Calculated properties

crystal	space group	theory	remark	result	expt.
orthorhombic EuCdGeS4	Ama2, #40	RPBE	-	V/N 26.1 Å³/atom	-
ZnCo2O4	Fd-3m	optB86b-vdW	-	unit cell dimension a 8.094 Å	a = 8.047 Å (spinel)
CeTe3	Cmcm	rVV10	in its own antiferromagnetic order	magnetization M 0.00 μB per atom	-
orthorhombic KGaSnSe4	I222, #23	DFT (PBE)	-	V/N 33.8 Å³/atom	-